Relaxed structures from a DFT study of these cases:
- bis(cyclopentadienyl)dimethylhafnium adsorbed on a full inhibitor layer of bis(dimethylamino)dimethylsilane (bound by SiMe2(NMe2)2 → SiC6H17N2* + ½ H2; 1.9 per nm²) on bare Ru(0001)
- the reaction HfCp2Me2 → C12H15Hf* + H* (by C-H scission; HfCp2Me2 = bis(cyclopentadienyl)dimethylhafnium) at a full inhibitor layer of bis(dimethylamino)dimethylsilane (bound by SiMe2(NMe2)2 → SiC6H17N2* + ½ H2; 1.9 per nm²) on bare Ru(0001)
- the reaction [C6H17N2Si]* + HfCp2Me2 → Me* + [C6H17N2Si]Hf(C5H5)2Me* (HfCp2Me2 = bis(cyclopentadienyl)dimethylhafnium) at a full inhibitor layer of bis(dimethylamino)dimethylsilane (bound by SiMe2(NMe2)2 → SiC6H17N2* + ½ H2; 1.9 per nm²) on bare Ru(0001)
- bis(cyclopentadienyl)dimethylhafnium adsorbed on a full inhibitor layer of bis(dimethylamino)dimethylsilane (bound by SiMe2(NMe2)2 → SiC6H17N2* + ½ H2; 1.9 per nm²), less one molecule per cell, on bare Ru(0001)
- the reaction HfCp2Me2 → C12H15Hf* + H* (by C-H scission; HfCp2Me2 = bis(cyclopentadienyl)dimethylhafnium) at a full inhibitor layer of bis(dimethylamino)dimethylsilane (bound by SiMe2(NMe2)2 → SiC6H17N2* + ½ H2; 1.9 per nm²), less one molecule per cell, on bare Ru(0001)
- the reaction HfCp2Me2 → Hf(C5H5)Me2* + C5H5* (HfCp2Me2 = bis(cyclopentadienyl)dimethylhafnium) at a full inhibitor layer of bis(dimethylamino)dimethylsilane (bound by SiMe2(NMe2)2 → SiC6H17N2* + ½ H2; 1.9 per nm²), less one molecule per cell, on bare Ru(0001)
- the reaction [C6H17N2Si]* + HfCp2Me2 → Me* + [C6H17N2Si]Hf(C5H5)2Me* (HfCp2Me2 = bis(cyclopentadienyl)dimethylhafnium) at a full inhibitor layer of bis(dimethylamino)dimethylsilane (bound by SiMe2(NMe2)2 → SiC6H17N2* + ½ H2; 1.9 per nm²), less one molecule per cell, on bare Ru(0001)

They can include metastable forms and reference structures, such as a clean host or a free molecule. Learned potentials proposed many of the starting structures, and made any amorphous part.

A slab (C18H51N6Ru100Si3), relaxed in r2SCAN+rVV10 with the first 50 atoms held:
178
Lattice="13.485 0 0 -6.7425 11.6784 0 0 0 25" pbc="T T F"
Ru 0 1.557 6
Ru 2.697 1.557 6
Ru 5.394 1.557 6
Ru 8.091 1.557 6
Ru 10.788 1.557 6
Ru -1.349 3.893 6
Ru 1.348 3.893 6
Ru 4.045 3.893 6
Ru 6.742 3.893 6
Ru 9.439 3.893 6
Ru -2.697 6.229 6
Ru 0 6.229 6
Ru 2.697 6.229 6
Ru 5.394 6.229 6
Ru 8.091 6.229 6
Ru -4.046 8.564 6
Ru -1.349 8.564 6
Ru 1.348 8.564 6
Ru 4.045 8.564 6
Ru 6.742 8.564 6
Ru -5.394 10.9 6
Ru -2.697 10.9 6
Ru 0 10.9 6
Ru 2.697 10.9 6
Ru 5.394 10.9 6
Ru 1.348 0.779 8.126
Ru 4.045 0.779 8.126
Ru 6.742 0.779 8.126
Ru 9.439 0.779 8.126
Ru 12.136 0.779 8.126
Ru 0 3.114 8.126
Ru 2.697 3.114 8.126
Ru 5.394 3.114 8.126
Ru 8.091 3.114 8.126
Ru 10.788 3.114 8.126
Ru -1.349 5.45 8.126
Ru 1.348 5.45 8.126
Ru 4.045 5.45 8.126
Ru 6.742 5.45 8.126
Ru 9.439 5.45 8.126
Ru -2.697 7.786 8.126
Ru 0 7.786 8.126
Ru 2.697 7.786 8.126
Ru 5.394 7.786 8.126
Ru 8.091 7.786 8.126
Ru -4.046 10.121 8.126
Ru -1.349 10.121 8.126
Ru 1.348 10.121 8.126
Ru 4.045 10.121 8.126
Ru 6.742 10.121 8.126
Ru 0.005 6.231 10.248
Ru 2.691 6.226 10.224
Ru 5.386 6.23 10.242
Ru 8.097 6.23 10.249
Ru -1.35 8.583 10.218
Ru -5.4 10.905 10.245
Ru 2.695 10.899 10.24
Ru 5.394 1.548 10.262
Ru -0.005 1.56 10.271
Ru 2.701 1.555 10.256
Ru 8.087 1.557 10.251
Ru 10.801 1.555 10.255
Ru -1.344 3.879 10.251
Ru 1.349 3.893 10.258
Ru 4.041 3.899 10.261
Ru 6.743 3.883 10.25
Ru 9.443 3.888 10.253
Ru -2.699 6.225 10.257
Ru -4.047 8.56 10.261
Ru 1.353 8.565 10.258
Ru 4.046 8.559 10.259
Ru 6.746 8.56 10.257
Ru -2.69 10.9 10.256
Ru -0.008 10.893 10.252
Ru 5.398 10.901 10.25
Ru 1.396 0.782 12.283
Ru 4.042 0.768 12.307
Ru 6.749 0.75 12.322
Ru 9.412 0.757 12.27
Ru 2.687 3.094 12.3
Ru 5.374 3.11 12.33
Ru 8.1 3.1 12.287
Ru 10.743 3.122 12.341
Ru -1.349 5.446 12.273
Ru 6.74 5.447 12.309
Ru 1.397 5.471 12.272
Ru 9.423 5.463 12.288
Ru -2.703 7.778 12.325
Ru 0.015 7.79 12.321
Ru 2.71 7.78 12.297
Ru 5.395 7.824 12.3
Ru 8.088 7.783 12.302
Ru -4.089 10.141 12.31
Ru 1.396 10.118 12.291
Ru 4.034 10.082 12.287
Ru 6.75 10.081 12.289
Ru 12.137 0.748 12.368
Ru 0.022 3.139 12.383
Ru 4.09 5.439 12.374
Ru -1.354 10.113 12.386
C 5.311 4.799 14.025
C -1.353 8.666 13.969
H 6.429 5.078 14.148
H 5.292 3.678 14.25
H -2.236 7.926 14.166
H -0.421 7.981 14.155
H 7.265 0.345 14.479
C 10.455 3.134 14.481
H -1.321 5.126 14.485
H -4.297 10.356 14.528
N 12.135 0.688 14.636
N -0.08 3.384 14.647
H 0.433 5.436 14.627
H 0.754 0.396 14.738
H 4.237 10.602 14.739
H 10.027 0.413 14.828
H 9.578 2.548 14.784
H 6.527 10.607 14.808
H 1.975 3.756 14.935
H 10.288 4.148 14.863
H 3.171 7.432 14.932
C -0.386 4.794 14.971
H 1.529 2.072 15.136
H -3.974 8.713 15.135
C 4.219 11.622 15.147
C 6.576 11.65 15.145
H 5.669 0.606 15.225
Si 11.982 2.404 15.164
H 6.529 8.483 15.188
H 1.888 10.054 15.248
C 1.202 3.088 15.331
C 6.682 0.267 15.434
H 7.961 6.508 15.371
C -4.025 9.759 15.442
H 2.281 6.034 15.516
Si 4.719 5.62 15.639
C 3.163 6.649 15.697
Si -1.3 9.467 15.696
H 4.929 8.487 15.943
H 6.104 3.149 16.041
N -2.809 10.22 16.047
N -0.035 10.605 15.959
H 3.521 0.621 16.107
H 7.159 0.967 16.135
H -0.511 4.944 16.053
N 5.993 6.684 16.149
C 5.951 8.126 16.057
H -4.871 9.863 16.133
C 1.323 10.143 16.191
H 4.242 11.557 16.244
H 6.613 11.66 16.244
H 7.401 5.124 16.326
C 7.361 6.212 16.25
H 1.117 3.253 16.413
H -0.121 7.428 16.586
N 4.462 4.282 16.716
H 3.063 7.125 16.678
H 1.328 9.169 16.678
H -1.869 7.36 16.816
H 1.852 10.852 16.841
C -2.968 11.459 16.775
C 5.486 3.279 16.931
C -0.998 8.022 16.856
C 12.03 2.377 17.047
H 6.382 8.585 16.96
H 7.847 6.629 17.143
H 5.029 2.309 17.157
H 4.693 0.031 17.306
H 11.127 1.899 17.436
H -1.455 3.398 17.438
H -0.593 1.863 17.477
H -3.774 11.365 17.514
H 2.791 5.091 17.709
H 6.152 3.533 17.772
C 3.628 4.419 17.896
H -0.884 8.357 17.89
H 3.215 3.44 18.174
H 4.184 4.798 18.768

A slab (C24H50HfN4Ru100Si2), relaxed in r2SCAN+rVV10 with the first 50 atoms held:
181
Lattice="13.485 0 0 -6.7425 11.6784 0 0 0 27.5" pbc="T T F"
Ru 0 1.557 6
Ru 2.697 1.557 6
Ru 5.394 1.557 6
Ru 8.091 1.557 6
Ru 10.788 1.557 6
Ru -1.349 3.893 6
Ru 1.348 3.893 6
Ru 4.045 3.893 6
Ru 6.742 3.893 6
Ru 9.439 3.893 6
Ru -2.697 6.229 6
Ru 0 6.229 6
Ru 2.697 6.229 6
Ru 5.394 6.229 6
Ru 8.091 6.229 6
Ru -4.046 8.564 6
Ru -1.349 8.564 6
Ru 1.348 8.564 6
Ru 4.045 8.564 6
Ru 6.742 8.564 6
Ru -5.394 10.9 6
Ru -2.697 10.9 6
Ru 0 10.9 6
Ru 2.697 10.9 6
Ru 5.394 10.9 6
Ru 1.348 0.779 8.126
Ru 4.045 0.779 8.126
Ru 6.742 0.779 8.126
Ru 9.439 0.779 8.126
Ru 12.136 0.779 8.126
Ru 0 3.114 8.126
Ru 2.697 3.114 8.126
Ru 5.394 3.114 8.126
Ru 8.091 3.114 8.126
Ru 10.788 3.114 8.126
Ru -1.349 5.45 8.126
Ru 1.348 5.45 8.126
Ru 4.045 5.45 8.126
Ru 6.742 5.45 8.126
Ru 9.439 5.45 8.126
Ru -2.697 7.786 8.126
Ru 0 7.786 8.126
Ru 2.697 7.786 8.126
Ru 5.394 7.786 8.126
Ru 8.091 7.786 8.126
Ru -4.046 10.121 8.126
Ru -1.349 10.121 8.126
Ru 1.348 10.121 8.126
Ru 4.045 10.121 8.126
Ru 6.742 10.121 8.126
Ru 2.693 1.556 10.249
Ru 5.397 1.561 10.25
Ru 8.088 1.557 10.23
Ru 9.446 3.891 10.242
Ru -2.695 6.227 10.249
Ru -4.042 8.565 10.247
Ru -1.352 8.566 10.235
Ru 6.745 8.566 10.244
Ru -5.392 10.903 10.239
Ru 0.001 10.903 10.248
Ru -0.006 1.56 10.271
Ru 10.803 1.56 10.257
Ru -1.343 3.884 10.256
Ru 1.348 3.888 10.265
Ru 4.057 3.89 10.259
Ru 6.732 3.904 10.275
Ru 0.001 6.226 10.257
Ru 2.701 6.225 10.26
Ru 5.401 6.217 10.252
Ru 8.087 6.226 10.254
Ru 1.344 8.566 10.255
Ru 4.039 8.565 10.258
Ru -2.699 10.907 10.255
Ru 2.695 10.898 10.254
Ru 5.396 10.901 10.25
Ru 1.394 0.769 12.287
Ru 4.034 0.752 12.289
Ru 6.757 0.794 12.276
Ru 9.408 0.782 12.264
Ru 2.68 3.098 12.28
Ru 8.1 3.106 12.266
Ru 10.738 3.107 12.347
Ru 1.358 5.446 12.272
Ru -1.379 5.463 12.287
Ru 9.455 5.472 12.283
Ru -2.737 7.773 12.287
Ru -0.014 7.758 12.336
Ru 2.715 7.783 12.296
Ru 5.389 7.821 12.273
Ru 8.135 7.821 12.282
Ru -4.051 10.127 12.301
Ru -1.384 10.142 12.315
Ru 4.062 10.092 12.279
Ru 6.761 10.09 12.279
Ru 12.146 0.728 12.37
Ru 0.014 3.125 12.405
Ru 5.411 3.086 12.382
Ru 4.02 5.462 12.358
Ru 6.774 5.49 12.384
Ru 1.37 10.138 12.357
C -0.134 9.388 14.197
H -1.108 9.949 14.25
C 10.394 2.923 14.469
H -1.486 4.988 14.528
C 3.88 5.596 14.511
N 12.167 0.546 14.64
H 5.729 7.581 14.613
C -0.061 7.98 14.623
C 1.116 10.021 14.641
H 4.354 10.415 14.641
H 0.799 0.321 14.724
H 4.141 1.396 14.74
H 9.534 2.296 14.732
H 3.334 2.956 14.682
N 5.432 3.056 14.671
N -0.211 3.288 14.743
H 0.249 5.33 14.747
N 6.795 5.724 14.665
H -0.917 7.323 14.719
H 7.494 7.716 14.723
H 10.078 0.18 14.826
H 8.886 5.867 14.825
H 3.851 6.643 14.832
H 6.625 10.503 14.8
H 1.231 11.082 14.814
H 6.369 1.2 14.908
H 7.486 2.556 14.873
H 10.214 3.906 14.91
H 2.96 5.136 14.88
C 4.178 2.426 15.117
H 8.244 4.242 15.075
C -0.573 4.683 15.063
C 6.625 7.138 15.065
C 4.288 11.409 15.115
C 6.638 11.55 15.139
H 1.442 2.058 15.235
C 6.514 2.237 15.242
Si 11.904 2.231 15.192
Si 5.359 4.786 15.187
C 1.232 7.783 15.223
H 1.734 3.795 15.282
C 8.063 5.29 15.274
C 1.92 8.991 15.251
C 1.012 3.015 15.514
H -2.405 11.092 15.505
H 1.606 6.846 15.601
H -2.971 8.502 15.602
H 2.908 9.132 15.662
H -0.741 4.826 16.143
H 4.091 2.408 16.214
H 6.556 7.235 16.159
H 4.32 11.279 16.206
H 6.681 11.559 16.238
H 6.5 2.261 16.341
H 8.062 5.465 16.359
C -2.595 9.085 16.435
C -2.29 10.47 16.383
H 0.821 3.04 16.596
Hf -0.119 9.267 16.739
C 11.844 2.161 17.076
C 5.423 4.756 17.073
H 7.846 0.125 17.238
H 10.902 1.703 17.389
H -0.83 1.603 17.549
H -1.632 3.171 17.497
H 4.537 4.262 17.479
H 6.301 4.26 17.493
H 5.409 5.777 17.461
H 2.253 10.529 17.634
C -2.332 8.635 17.748
C 1.196 10.812 17.699
C -1.845 10.87 17.663
H 0.082 6.604 17.761
H 5.224 0.182 17.941
H 1.582 7.472 18.069
H -2.443 7.625 18.11
C 0.49 7.574 18.071
C -1.863 9.736 18.504
H 0.953 10.934 18.76
H 0.171 7.735 19.105
H -1.543 9.706 19.534

A slab (C24H50HfN4Ru100Si2), relaxed in r2SCAN+rVV10 with the first 50 atoms held:
181
Lattice="13.485 0 0 -6.7425 11.6784 0 0 0 27.5" pbc="T T F"
Ru 0 1.557 6
Ru 2.697 1.557 6
Ru 5.394 1.557 6
Ru 8.091 1.557 6
Ru 10.788 1.557 6
Ru -1.349 3.893 6
Ru 1.348 3.893 6
Ru 4.045 3.893 6
Ru 6.742 3.893 6
Ru 9.439 3.893 6
Ru -2.697 6.229 6
Ru 0 6.229 6
Ru 2.697 6.229 6
Ru 5.394 6.229 6
Ru 8.091 6.229 6
Ru -4.046 8.564 6
Ru -1.349 8.564 6
Ru 1.348 8.564 6
Ru 4.045 8.564 6
Ru 6.742 8.564 6
Ru -5.394 10.9 6
Ru -2.697 10.9 6
Ru 0 10.9 6
Ru 2.697 10.9 6
Ru 5.394 10.9 6
Ru 1.348 0.779 8.126
Ru 4.045 0.779 8.126
Ru 6.742 0.779 8.126
Ru 9.439 0.779 8.126
Ru 12.136 0.779 8.126
Ru 0 3.114 8.126
Ru 2.697 3.114 8.126
Ru 5.394 3.114 8.126
Ru 8.091 3.114 8.126
Ru 10.788 3.114 8.126
Ru -1.349 5.45 8.126
Ru 1.348 5.45 8.126
Ru 4.045 5.45 8.126
Ru 6.742 5.45 8.126
Ru 9.439 5.45 8.126
Ru -2.697 7.786 8.126
Ru 0 7.786 8.126
Ru 2.697 7.786 8.126
Ru 5.394 7.786 8.126
Ru 8.091 7.786 8.126
Ru -4.046 10.121 8.126
Ru -1.349 10.121 8.126
Ru 1.348 10.121 8.126
Ru 4.045 10.121 8.126
Ru 6.742 10.121 8.126
Ru 8.082 1.553 10.241
Ru -1.342 3.887 10.242
Ru 9.445 3.895 10.238
Ru 5.403 6.214 10.249
Ru -1.347 8.564 10.225
Ru 6.75 8.563 10.239
Ru -5.394 10.902 10.235
Ru -2.7 10.907 10.238
Ru 0.011 10.905 10.239
Ru 5.396 10.897 10.246
Ru -0.005 1.562 10.27
Ru 2.692 1.559 10.253
Ru 5.399 1.56 10.26
Ru 10.809 1.56 10.256
Ru 1.343 3.882 10.27
Ru 4.053 3.887 10.257
Ru 6.728 3.904 10.28
Ru -2.696 6.231 10.251
Ru -0.001 6.227 10.264
Ru 2.701 6.221 10.256
Ru 8.086 6.219 10.252
Ru -4.039 8.562 10.253
Ru 1.347 8.57 10.258
Ru 4.042 8.566 10.254
Ru 2.694 10.903 10.272
Ru 1.393 0.769 12.286
Ru 4.035 0.757 12.278
Ru 6.74 0.793 12.283
Ru 9.454 0.813 12.304
Ru 2.672 3.092 12.287
Ru 8.085 3.124 12.265
Ru 10.741 3.091 12.309
Ru -1.376 5.441 12.289
Ru 1.347 5.426 12.274
Ru 4.011 5.47 12.342
Ru 9.455 5.47 12.282
Ru -2.734 7.78 12.289
Ru 2.711 7.784 12.279
Ru 5.398 7.822 12.264
Ru 8.133 7.811 12.281
Ru -4.057 10.128 12.29
Ru -1.353 10.131 12.308
Ru 4.08 10.093 12.28
Ru 6.777 10.077 12.27
Ru 12.185 0.698 12.369
Ru -0.019 3.135 12.412
Ru 5.381 3.091 12.391
Ru 6.768 5.486 12.389
Ru 0.007 7.746 12.396
Ru 1.397 10.121 12.445
C 10.148 2.331 14.232
H 9.625 1.33 14.309
C -0.734 8.378 14.392
C -0.838 9.861 14.441
C 0.547 10.395 14.44
C 3.809 5.698 14.478
C 0.687 8.006 14.457
C 1.481 9.261 14.487
H 0.946 0.684 14.63
H -2.109 4.734 14.554
H -0.471 5.433 14.641
H 5.754 7.608 14.621
N 12.316 0.456 14.672
H 3.158 3.098 14.664
N 5.274 3.109 14.693
N 6.753 5.716 14.678
H -1.548 7.732 14.708
H 7.521 7.684 14.734
H 3.906 1.504 14.794
H 9.479 3.009 14.768
N -0.516 3.33 14.782
H 3.803 6.75 14.789
H 4.919 10.136 14.753
H -1.698 10.4 14.825
H 0.79 11.371 14.837
H 7.293 2.478 14.905
H 2.879 5.262 14.857
H 8.846 5.772 14.875
H 1.064 7.082 14.872
H 2.462 9.303 14.943
H 7.118 10.716 14.861
H 6.078 1.217 15.044
C -1.13 4.65 15.044
H 3.625 11.323 14.976
C 0.18 0.082 15.131
Si 11.732 2.077 15.129
C 3.979 2.547 15.129
H 8.126 4.176 15.12
C 6.633 7.137 15.077
Si 5.261 4.85 15.181
C 4.663 11.1 15.217
C 6.306 2.255 15.307
C 7.993 5.234 15.312
H 1.265 2.383 15.436
H 1.319 4.142 15.359
C 0.694 3.285 15.62
H -1.251 4.828 16.124
H -3.124 8.973 16.099
H 0.278 0.19 16.223
H 3.869 2.581 16.224
H 6.565 7.236 16.171
H 4.776 11.014 16.306
H 6.312 2.348 16.402
H 7.977 5.409 16.396
Hf 0.007 9.219 16.617
H 0.446 3.354 16.689
H 2.369 7.643 16.755
H 2.137 11.064 16.821
C 11.479 2.083 16.995
C -2.489 9.013 16.976
C 5.278 4.853 17.069
H 7.417 0.228 17.338
H 10.627 1.448 17.253
H 1.043 6.635 17.33
H -1.995 6.873 17.328
C 1.445 7.656 17.347
H 11.242 3.089 17.353
H 5.271 5.884 17.433
C 1.209 10.949 17.393
H -2.331 11.198 17.375
H 6.13 4.347 17.528
H 4.367 4.39 17.456
H 12.342 1.729 17.564
C -1.89 7.908 17.619
C -2.068 10.184 17.645
H 1.726 7.866 18.385
H 1.488 10.805 18.442
C -1.122 8.393 18.707
C -1.233 9.799 18.723
H -0.542 7.793 19.388
H -0.755 10.468 19.421

A slab (C12H34N4Ru100Si2), relaxed in r2SCAN+rVV10 with the first 50 atoms held:
152
Lattice="13.485 0 0 -6.7425 11.6784 0 0 0 25" pbc="T T F"
Ru 0 1.557 6
Ru 2.697 1.557 6
Ru 5.394 1.557 6
Ru 8.091 1.557 6
Ru 10.788 1.557 6
Ru -1.349 3.893 6
Ru 1.348 3.893 6
Ru 4.045 3.893 6
Ru 6.742 3.893 6
Ru 9.439 3.893 6
Ru -2.697 6.229 6
Ru 0 6.229 6
Ru 2.697 6.229 6
Ru 5.394 6.229 6
Ru 8.091 6.229 6
Ru -4.046 8.564 6
Ru -1.349 8.564 6
Ru 1.348 8.564 6
Ru 4.045 8.564 6
Ru 6.742 8.564 6
Ru -5.394 10.9 6
Ru -2.697 10.9 6
Ru 0 10.9 6
Ru 2.697 10.9 6
Ru 5.394 10.9 6
Ru 1.348 0.779 8.126
Ru 4.045 0.779 8.126
Ru 6.742 0.779 8.126
Ru 9.439 0.779 8.126
Ru 12.136 0.779 8.126
Ru 0 3.114 8.126
Ru 2.697 3.114 8.126
Ru 5.394 3.114 8.126
Ru 8.091 3.114 8.126
Ru 10.788 3.114 8.126
Ru -1.349 5.45 8.126
Ru 1.348 5.45 8.126
Ru 4.045 5.45 8.126
Ru 6.742 5.45 8.126
Ru 9.439 5.45 8.126
Ru -2.697 7.786 8.126
Ru 0 7.786 8.126
Ru 2.697 7.786 8.126
Ru 5.394 7.786 8.126
Ru 8.091 7.786 8.126
Ru -4.046 10.121 8.126
Ru -1.349 10.121 8.126
Ru 1.348 10.121 8.126
Ru 4.045 10.121 8.126
Ru 6.742 10.121 8.126
Ru 2.69 1.556 10.249
Ru 8.087 1.557 10.238
Ru 9.445 3.893 10.248
Ru -1.349 8.569 10.24
Ru 1.346 8.564 10.25
Ru 6.746 8.569 10.247
Ru -5.395 10.905 10.241
Ru 2.694 10.899 10.245
Ru 5.393 10.904 10.247
Ru -0.01 1.56 10.273
Ru 5.394 1.56 10.251
Ru 10.802 1.559 10.251
Ru -1.342 3.884 10.253
Ru 1.343 3.887 10.257
Ru 4.056 3.89 10.259
Ru 6.73 3.9 10.277
Ru -2.697 6.23 10.257
Ru -0.002 6.231 10.254
Ru 2.702 6.223 10.256
Ru 5.4 6.22 10.251
Ru 8.089 6.227 10.257
Ru -4.043 8.566 10.251
Ru 4.042 8.567 10.253
Ru -2.694 10.903 10.253
Ru -0.004 10.899 10.253
Ru 6.756 0.738 12.288
Ru 1.389 0.768 12.289
Ru 4.032 0.751 12.294
Ru 9.402 0.755 12.267
Ru 2.681 3.092 12.275
Ru 8.102 3.116 12.271
Ru 10.74 3.114 12.336
Ru -1.36 5.484 12.295
Ru 1.344 5.482 12.278
Ru 4.015 5.462 12.341
Ru 9.449 5.478 12.286
Ru -2.694 7.796 12.305
Ru 0 7.794 12.298
Ru 2.662 7.802 12.296
Ru 5.385 7.824 12.275
Ru 8.134 7.822 12.284
Ru -4.045 10.129 12.303
Ru -1.351 10.118 12.305
Ru 1.344 10.121 12.306
Ru 4.025 10.09 12.286
Ru 6.76 10.099 12.282
Ru 12.128 0.729 12.379
Ru 0.01 3.128 12.404
Ru 5.396 3.084 12.381
Ru 6.769 5.49 12.386
C 10.396 3.003 14.457
H -1.391 5.056 14.527
C 3.817 5.524 14.483
H 5.555 7.538 14.532
N 12.081 0.562 14.643
H 9.525 2.404 14.741
H 7.575 2.729 14.658
N 5.481 3.03 14.651
N -0.192 3.291 14.709
N 6.728 5.746 14.667
H 7.313 7.776 14.706
H 4.179 10.47 14.711
H 0.697 0.226 14.769
H 9.963 0.274 14.79
H 4.376 1.241 14.821
H 3.407 2.713 14.828
H 2.915 5.008 14.819
H 0.345 5.337 14.792
H 3.713 6.555 14.841
H 6.441 10.462 14.835
H 6.612 1.268 14.851
H 10.253 4.002 14.878
H 8.799 6.033 14.899
C 6.463 7.159 15.022
C 6.681 2.326 15.133
C -0.5 4.696 15.065
C 4.152 11.489 15.124
H 1.397 1.963 15.154
C 4.331 2.274 15.189
Si 11.892 2.271 15.17
H 1.794 3.677 15.196
H 8.264 4.374 15.182
Si 5.316 4.755 15.171
C 6.507 11.506 15.169
C 8.003 5.413 15.333
C 1.032 2.943 15.448
H -0.689 4.812 16.141
H 6.337 7.279 16.108
H 6.781 2.392 16.226
H 4.154 11.415 16.22
H 4.342 2.256 16.288
H 6.527 11.519 16.268
H 7.947 5.619 16.411
H 0.873 2.975 16.535
C 11.84 2.233 17.056
C 5.347 4.724 17.057
H 10.887 1.806 17.377
H 4.431 4.269 17.44
H 5.366 5.746 17.443
H -0.848 1.662 17.536
H -1.61 3.249 17.459
H 6.193 4.192 17.496

A slab (C12H34N4Ru100Si2), relaxed in r2SCAN+rVV10 with the first 50 atoms held:
152
Lattice="13.485 0 0 -6.7425 11.6784 0 0 0 25" pbc="T T F"
Ru 0 1.557 6
Ru 2.697 1.557 6
Ru 5.394 1.557 6
Ru 8.091 1.557 6
Ru 10.788 1.557 6
Ru -1.349 3.893 6
Ru 1.348 3.893 6
Ru 4.045 3.893 6
Ru 6.742 3.893 6
Ru 9.439 3.893 6
Ru -2.697 6.229 6
Ru 0 6.229 6
Ru 2.697 6.229 6
Ru 5.394 6.229 6
Ru 8.091 6.229 6
Ru -4.046 8.564 6
Ru -1.349 8.564 6
Ru 1.348 8.564 6
Ru 4.045 8.564 6
Ru 6.742 8.564 6
Ru -5.394 10.9 6
Ru -2.697 10.9 6
Ru 0 10.9 6
Ru 2.697 10.9 6
Ru 5.394 10.9 6
Ru 1.348 0.779 8.126
Ru 4.045 0.779 8.126
Ru 6.742 0.779 8.126
Ru 9.439 0.779 8.126
Ru 12.136 0.779 8.126
Ru 0 3.114 8.126
Ru 2.697 3.114 8.126
Ru 5.394 3.114 8.126
Ru 8.091 3.114 8.126
Ru 10.788 3.114 8.126
Ru -1.349 5.45 8.126
Ru 1.348 5.45 8.126
Ru 4.045 5.45 8.126
Ru 6.742 5.45 8.126
Ru 9.439 5.45 8.126
Ru -2.697 7.786 8.126
Ru 0 7.786 8.126
Ru 2.697 7.786 8.126
Ru 5.394 7.786 8.126
Ru 8.091 7.786 8.126
Ru -4.046 10.121 8.126
Ru -1.349 10.121 8.126
Ru 1.348 10.121 8.126
Ru 4.045 10.121 8.126
Ru 6.742 10.121 8.126
Ru 8.081 1.554 10.245
Ru -1.344 3.893 10.229
Ru 2.701 6.226 10.247
Ru -1.348 8.564 10.242
Ru 6.744 8.567 10.242
Ru -5.397 10.896 10.239
Ru -0.011 1.562 10.254
Ru 2.696 1.554 10.25
Ru 5.395 1.562 10.26
Ru 10.802 1.558 10.255
Ru 1.344 3.891 10.252
Ru 4.052 3.892 10.253
Ru 6.731 3.898 10.288
Ru 9.45 3.896 10.251
Ru -2.701 6.229 10.251
Ru -0.007 6.232 10.266
Ru 5.397 6.22 10.252
Ru 8.085 6.222 10.258
Ru -4.045 8.564 10.252
Ru 1.342 8.567 10.262
Ru 4.043 8.57 10.255
Ru -2.698 10.9 10.252
Ru -0.001 10.903 10.253
Ru 2.695 10.897 10.251
Ru 5.389 10.911 10.251
Ru 4.045 0.734 12.285
Ru 6.726 0.741 12.297
Ru 1.365 0.767 12.289
Ru 9.429 0.785 12.316
Ru 0.005 3.146 12.297
Ru 2.654 3.1 12.276
Ru 8.103 3.123 12.281
Ru 10.762 3.077 12.334
Ru -1.352 5.449 12.304
Ru 1.317 5.463 12.296
Ru 3.991 5.473 12.333
Ru 9.447 5.483 12.292
Ru -2.697 7.79 12.299
Ru -0.006 7.79 12.304
Ru 2.666 7.808 12.298
Ru 5.386 7.826 12.274
Ru 8.127 7.809 12.283
Ru -4.045 10.113 12.302
Ru -1.348 10.117 12.305
Ru 1.342 10.117 12.31
Ru 4.028 10.096 12.293
Ru 6.759 10.096 12.275
Ru 12.188 0.762 12.393
Ru 5.366 3.089 12.387
Ru 6.745 5.48 12.389
C 9.91 2.214 14.128
H 9.492 1.138 14.217
H 0.926 0.172 14.544
C 3.685 5.586 14.467
H 5.526 7.53 14.529
H 9.104 2.809 14.582
H 3.047 2.955 14.625
H -2.535 4.741 14.591
N 12.372 0.709 14.723
H 3.871 1.383 14.727
N 5.187 3.038 14.654
N 6.63 5.696 14.668
H 7.289 7.705 14.732
H 5.867 10.291 14.743
H 2.764 5.081 14.78
H 3.597 6.622 14.814
H 6.124 1.17 14.905
H 0.629 1.906 14.886
H 8.708 5.895 14.921
H 4.191 10.828 14.919
H 7.223 2.542 14.974
H -0.951 5.402 15.015
C 6.414 7.116 15.032
C 0.301 0.89 15.106
C 3.902 2.427 15.068
H 8.098 4.258 15.184
Si 5.159 4.773 15.166
C 5.223 11.049 15.206
C 6.237 2.199 15.269
C 7.884 5.309 15.345
Si 11.279 2.016 15.362
C -1.781 4.778 15.384
N -1.324 3.448 15.723
H 6.273 7.234 16.116
H 0.455 0.67 16.173
H 3.792 2.434 16.162
H -2.221 5.291 16.255
H 5.323 10.976 16.297
H 6.155 2.195 16.363
H 7.829 5.506 16.424
H 0.517 4.035 16.553
C -0.395 3.493 16.839
H 9.927 0.498 16.851
C 10.55 1.385 16.979
C 5.206 4.741 17.051
H -0.104 2.495 17.163
H 9.915 2.179 17.384
H 4.313 4.247 17.442
H 5.189 5.76 17.445
H 6.077 4.238 17.476
H 11.302 1.158 17.739
H -0.834 4.011 17.704
